Calculated properties

WZ indium monophosphide, neutral vacancy on the In sublattice, In-rich environment, 36 atoms per supercell by GGA-PBE (remark: doubtful) -> formation energy 4.12 eV
Pt3NiGeSi3 (space group Pm) by GGA-PBE -> a-axis lattice constant 5.548 angstrom, b-axis length 3.596 angstrom, cell length c 6.005 angstrom
ordered GaTe0.75S0.25 (space group P3m1), Fe at the Ga position (site 1 of 4), 1-in-16 doping, with -2% equibiaxial strain parallel to (0001) by PBE+D3(BJ) (remark: doubtful: the moment doesn't fit the electron count, so bands are partly filled on this k-mesh) -> calculated electronic gap between occupied and empty levels 0.000 eV
NbTa2C3 (001) surface (space group Immm), slab thickness = 14.2 Å by GGA-PBE -> work function 4.11 eV